DFT results

Calculations on triclinic AuRh$_{15}$(BO$_3$)$_{16}$ in #2 with B3LYP yield a theoretical E$_g$^SOC of 2.01 eV, a theoretical density of 5.98 g/cc and an E$_{compound}$ − E$_{competing}$ phases of 28 meV per atom.